First-principles data

## Y-Sc-Ag-Zn compound YScAgZn [F-43m, no. 216], (110) face, 7.3 Å thin film
r2SCAN results
E_vac − E_F: 3.58 eV

## titanium molybdenum carbide Ti2Mo2C3 [R-3m, no. 166], substitutional nitrogen on the carbon site (next to 6 Ti), 1 of 12 replaced
r2SCAN+SOC results
substitutional energy: -2.20 eV

## Pb3SnSe2Te2 [R3m, no. 160], substitutional antimony on the tellurium site (next to 6 Pb), 1 of 8 replaced
PET-MAD-S 1.6 (machine-learned potential) results
substitutional energy: 0.99 eV

## Ba2RuO2Se2 [C2/m, no. 12], substitutional arsenic on the selenium site, 25% As substitution
PBEsol results
total spin magnetic moment of the cell: 3 Bohr magnetons
largest atomic spin magnetic moment: 1.038 Bohr magnetons

## Zr-Cu-Al compound ZrCuAl [P-62m, no. 189]
PBEsol results
N(E) within ~0.2 eV of E_F: 0.439 states/eV per atom
Hill shear modulus: 73.95 GPa
aggregate Young's modulus Y (VRH): 187.2 GPa
elastic constant C11: 215.2 GPa
elastic constant C12: 81.86 GPa
elastic constant C13: 103.7 GPa

## Ta-Pd compound TaPd [P4/nmm, no. 129], (110) face, 9.3 Å thin film
r2SCAN+SOC results
N(E) within ~0.2 eV of E_F: 0.781 states/eV per atom

## filled skutterudite LaPt4Ge12, neutral hydrogen interstitial defect, supercell of 34 atoms
r2SCAN+SOC results
N(E) within ~0.4 eV of E_F: 0.420 states/eV per atom

## Ga6Al2N5P3 [Pm, no. 6], neutral missing gallium atom (site 6 of 6), supercell of 32 atoms
PBEsol results
calculated ε(lowest unoccupied) − ε(highest occupied): 0.000 eV

## TiFeCuAl [F-43m], neutral Cu-on-Fe antisite, 32-atom cell, from the pure elements
PBEsol results
formation energy E_f: -0.09 eV

## manganese telluride MnTe2 [P-3m1, no. 164], sheet, number of layers: 2
HSE06 results
magnetization M: 1.03 μB per atom

## Sc2VAsO8 [I-4m2, no. 119]
r2SCAN results
strong-absorption onset (α = 10 μm⁻¹): 4.044 eV
reflectance R at λ = 589 nm: 14.17 %
refractive index n (λ = 589 nm): 2.207
extinction coefficient at 589 nm: 0.000
refractive index n (λ = 193 nm): 2.680

## InGaAs2 [R3]
HSE06 results
calculated ε(lowest unoccupied) − ε(highest occupied): 0.133 eV

## Mg2Cd3Te5 [Cm], neutral Te vacancy (site 2 of 5), 30-atom cell
r2SCAN results
average outward displacement of the defect's nearest neighbors: -0.302 Å
largest atomic shift in the host crystal: 1.233 Å

## In2Ga6P7As [Cm, no. 8], neutral gallium-on-phosphorus antisite (site 2 of 5), 32-atom host supercell, chemical potentials taken from the elemental phases
r2SCAN+D3(BJ) results
remark: doubtful
formation energy E_f: 2.21 eV

## Ti-Ta-Mo compound Ti2TaMo3 [P4mm, no. 99]
PBEsol results
ΔE_f: -0.11 eV/atom

## barium palladium sulfide BaPdS6 [P-1, no. 2]
HSE06 results
a-axis lattice constant: 5.631 Å
lattice parameter b: 5.952 Å
cell length c: 7.738 Å
ρ_calc: 3.004 g/cm3
mean nearest-neighbour (NN) spacing: 2.213 Å
mean interatomic distance between palladium and its 4 nearest neighbouring atoms: 2.360 Å